First-principles data

According to RPBE at r2SCAN's lattice, the complex formed by a hydrogen interstitial and a substitutional aluminum impurity at the gallium site in ZnGaInO₄ in P2/m (Ga and Zn ordered in rows, charge +1, C1 but nearly Cs symmetry, local vibrational mode: the 3rd highest of 4) (remark: its lab check passed, but had no case like this; may lie within the host's longitudinal optical band) has a wave number within the harmonic approximation of 734 cm^-1.
According to r2SCAN+rVV10, the band of the bend of CH bonded to three Si (mixed with the antisymmetric Si-C stretch of CH bonded to three Si; 11 modes per cell) on 4H-SiC(0001̄) surface with each topmost C atom terminated by one H (in-plane cell area of 1.0 nm²) has an intensity-weighted centroid of the harmonic frequencies of 881 cm^-1 and a harmonic vibrational frequency upon H-to-D isotopic substitution of 731 cm^-1.
According to PBEsol at r2SCAN's lattice, the complex formed by a substitutional phosphorus impurity at the nitrogen site and a substitutional iron impurity at the gallium site in wurtzite GaN (charge +1, C3v symmetry, local vibrational mode: the highest of 2, mainly a stretch of Fe-P, in a phonon gap) (remark: its lab check passed, but had no case like this) has a wave number within the harmonic approximation of 435 cm^-1.
According to DFT (r2SCAN), the complex formed by a hydrogen interstitial and an oxygen vacancy defect in monoclinic ZrO₂ (charge 0, at a 3-fold site of O, C1 symmetry, local vibrational mode: the 2nd highest of 2) (remark: the H fills the vacancy) has a wave number within the harmonic approximation of 1103 cm^-1.
At the r2SCAN+rVV10 level, a gain peak (mostly the N-H stretch of hydrogen-bonded NH2 bonded to two Si; the higher in wavenumber of 2 such) in the infrared difference spectrum (after less before, reacting groups only, field normal to the surface, 20 cm-1 line width) of the step N-MoF5* + N2H4 → N-MoF4(NHNH2)* + HF (earlier: MoF6 binds at N-H and loses F as HF; one surface proton had also moved) on β-phase Si₃N₄ (0001) surface with areal densities of 6.0 NH₂/nm² and 6.0 NH/nm² (in-plane cell area of 1.5 nm²) (remark: such values missed their lab check in r2SCAN+rVV10; the product may have lower forms) shows a wave number (harmonic) of 3129 cm^-1.
According to ωB97X-D3(BJ), gaseous HfHCl2⁻ (singlet, anion of: dichlorohydridohafnium) has a mode 1 harmonic frequency (6 modes sorted low to high) of 44 cm^-1, a mode 2 harmonic frequency (6 modes sorted low to high) of 173 cm^-1, a mode 3 harmonic frequency (6 modes sorted low to high) of 194 cm^-1, a mode 4 harmonic frequency (6 modes sorted low to high) of 309 cm^-1, a mode 5 harmonic frequency (6 modes sorted low to high) of 320 cm^-1 and a mode 6 harmonic frequency (6 modes sorted low to high) of 1027 cm^-1.
At the DFT (r2SCAN) level, the complex formed by a nitrogen interstitial and a substitutional tin impurity at the hafnium site in baddeleyite-type HfO₂ (charge 0, at a 3-fold site of O, C1 symmetry, local vibrational mode: the only one, mainly a stretch of O-N) (remark: its lab check passed, but had no case like this) shows a wave number within the harmonic approximation of 1181 cm^-1, a ν̃_harm (¹⁴N → ¹⁵N at the defect's N) of 1161 cm^-1 and a harmonic wavenumber after ¹⁶O → ¹⁸O isotopic substitution of one oxygen atom 1.33 Å from the defect's nitrogen of 1148 cm^-1.
According to RPBE at r2SCAN's lattice, Al on Si's site next to interstitial C in diamond cubic Si in Fd-3m (charge -1, Cs symmetry, local vibrational mode: the 2nd highest of 3) has a harmonic frequency calculated in the 64-atom host supercell with one k-point of 739 cm^-1.
At the rev-vdW-DF2 level, the band of the antisymmetric deformation of CH3 bonded to Si (24 modes per cell) on TMS-functionalized SiO₂(101) (α-cristobalite, 2.4 OTMS and 2.4 OH per nm²) (in-plane cell area of 1.6 nm²) (remark: such values missed their lab check in r2SCAN+rVV10; one of several forms of this termination) shows an intensity-weighted centroid of the harmonic frequencies of 1410 cm^-1.
At the HSE06 at r2SCAN's lattice level, Sn on Zn's site next to interstitial H in wurtzite ZnO in P63mc (charge +1, Cs symmetry, local vibrational mode: the 2nd highest of 4, a bend or wag of H across its bond to O) shows a wave number within the harmonic approximation of 935 cm^-1.
At the ωB97X-D3(BJ) level, gaseous SeI2⁻ (doublet, anion of: selenium diiodide) shows a mode 1 harmonic frequency (3 modes sorted low to high) of 53 cm^-1, a mode 2 harmonic frequency (3 modes sorted low to high) of 122 cm^-1 and a mode 3 harmonic frequency (3 modes sorted low to high) of 158 cm^-1.
At the DFT (r2SCAN) level, C on O's site next to Si on Al's site in alpha-Al2O3 in R-3c (charge -1, C1 symmetry, local vibrational mode: the 2nd highest of 2) (remark: its lab check passed, but had no case like this) shows a wave number within the harmonic approximation of 961 cm^-1, a wavenumber ν̃ in the harmonic approximation (Si-30 replacing Si-28 on the defect's Si site) of 960 cm^-1 and a harmonic frequency with ¹³C substituted for ¹²C at the defect C atom of 933 cm^-1.
According to ωB97X-D3(BJ), gaseous Al(O)H⁺ (doublet, cation of: hydridooxoaluminium) has a mode 1 harmonic frequency (4 modes sorted low to high) of 381 cm^-1, a mode 2 harmonic frequency (4 modes sorted low to high) of 392 cm^-1, a mode 3 harmonic frequency (4 modes sorted low to high) of 878 cm^-1 and a mode 4 harmonic frequency (4 modes sorted low to high) of 2112 cm^-1.
At the DFT (r2SCAN) level, the complex formed by a hydrogen interstitial and a hydrogen interstitial in 2H-WSe₂ (2H polytype, at the measured lattice, charge 0, Ci but nearly C2h symmetry, local vibrational mode: the 2nd highest of 5, mainly a rattling of the whole H2 molecule) shows a wave number within the harmonic approximation of 696 cm^-1 and an ω_harm (H → D at both defect H sites) of 497 cm^-1.
At the ωB97X-D3(BJ) level, gaseous Ge(NH2)⁺ (singlet, cation of: amidogermanium) shows a mode 1 harmonic frequency (6 modes sorted low to high) of 600 cm^-1, a mode 2 harmonic frequency (6 modes sorted low to high) of 600 cm^-1, a mode 3 harmonic frequency (6 modes sorted low to high) of 817 cm^-1, a mode 4 harmonic frequency (6 modes sorted low to high) of 1550 cm^-1, a mode 5 harmonic frequency (6 modes sorted low to high) of 3511 cm^-1 and a mode 6 harmonic frequency (6 modes sorted low to high) of 3600 cm^-1.
At the ωB97X-D3(BJ) level, gaseous WS2 (name: tungsten disulfide) (remark: a ground state's spin is unsure) shows a mode 1 harmonic frequency (3 modes sorted low to high) of 164 cm^-1, a mode 2 harmonic frequency (3 modes sorted low to high) of 569 cm^-1 and a mode 3 harmonic frequency (3 modes sorted low to high) of 586 cm^-1.